First-principles data

At the r2SCAN level, LaYAu2Si2 (P-3m1) shows a reflectivity at 450 nm of 36 %, a reflectivity at 550 nm of 42 %, a reflectivity at 633 nm of 53 % and a reflectivity at 650 nm of 54 %. At the r2SCAN level, Au2Sb (Cmcm) shows a reflectivity at 450 nm of 78 %, a reflectivity at 550 nm of 79 %, a reflectivity at 633 nm of 81 % and a reflectivity at 650 nm of 81 %. According to r2SCAN, Pd3Ag4 (C2/m) has a reflectivity at 450 nm of 54 %, a reflectivity at 550 nm of 59 %, a reflectivity at 633 nm of 62 % and a reflectivity at 650 nm of 62 %. At the r2SCAN level, TiGa2Al (I4/mmm) shows a reflectivity at 450 nm of 56 %, a reflectivity at 550 nm of 51 %, a reflectivity at 633 nm of 51 % and a reflectivity at 650 nm of 51 %. According to r2SCAN+rVV10, Ba7Bi2AsO2 (I4/mmm) has a reflectivity at 450 nm of 33 %, a reflectivity at 550 nm of 33 %, a reflectivity at 633 nm of 29 % and a reflectivity at 650 nm of 28 %. According to r2SCAN, Y3Ni3In (Cmcm) has a reflectivity at 450 nm of 53 %, a reflectivity at 550 nm of 55 %, a reflectivity at 633 nm of 56 % and a reflectivity at 650 nm of 56 %. According to r2SCAN, LaZrNi8B2 (P6/mmm) has a reflectivity at 450 nm of 61 %, a reflectivity at 550 nm of 62 %, a reflectivity at 633 nm of 62 % and a reflectivity at 650 nm of 62 %. At the r2SCAN level, ScZrGa (I4mm) shows a reflectivity at 450 nm of 49 %, a reflectivity at 550 nm of 57 %, a reflectivity at 633 nm of 56 % and a reflectivity at 650 nm of 59 %. According to r2SCAN, Y3Au2Zn9 (Immm) has a reflectivity at 450 nm of 57 %, a reflectivity at 550 nm of 60 %, a reflectivity at 633 nm of 65 % and a reflectivity at 650 nm of 65 %. According to r2SCAN, NbVCo (Imma) has a reflectivity at 450 nm of 59 %, a reflectivity at 550 nm of 62 %, a reflectivity at 633 nm of 61 % and a reflectivity at 650 nm of 61 %. At the r2SCAN level, MnCoNiSb (F-43m) shows a reflectivity at 450 nm of 45 %, a reflectivity at 550 nm of 51 %, a reflectivity at 633 nm of 54 % and a reflectivity at 650 nm of 54 %. According to r2SCAN, Ir2Sn3 (C2/c) has a reflectivity at 450 nm of 45 %, a reflectivity at 550 nm of 48 %, a reflectivity at 633 nm of 47 % and a reflectivity at 650 nm of 47 %. According to r2SCAN+rVV10, La6TeSe3S2 (C2/m) has a reflectivity at 450 nm of 15 %, a reflectivity at 550 nm of 20 %, a reflectivity at 633 nm of 40 % and a reflectivity at 650 nm of 47 %. At the r2SCAN level, Y2AgZnAs2O2 (P-4m2) shows a reflectivity at 450 nm of 26 %, a reflectivity at 550 nm of 19 %, a reflectivity at 633 nm of 12 % and a reflectivity at 650 nm of 12 %. According to r2SCAN, Y5GaAl4 (P4/mmm) has a reflectivity at 450 nm of 60 %, a reflectivity at 550 nm of 63 %, a reflectivity at 633 nm of 62 % and a reflectivity at 650 nm of 62 %. At the r2SCAN level, Ta5Nb6W (Immm) shows a reflectivity at 450 nm of 50 %, a reflectivity at 550 nm of 48 %, a reflectivity at 633 nm of 50 % and a reflectivity at 650 nm of 51 %.